First-principles data

Compound & Symmetry & Case & Functional & Remark & Ballistic electrical conductance per unit transverse length [G₀/nm] & Sharvin conductance per unit area [×10¹⁵ S/m²] & Area-normalized ballistic conductance relative to bulk & Relative conductivity σ/σ_bulk (constant-τ approximation, same τ for both) \\
\hline
Ir & Fm3̄m & freestanding 4-nm-thick (111)-oriented thin film, 18-monolayer film, J ∥ [12̄1], 300 K & RPBE on rescaled r2SCAN geometries & not checked against measurements; a lower magnetic state may have been missed & 87.2 & 1.67 & 0.847 & 0.742 \\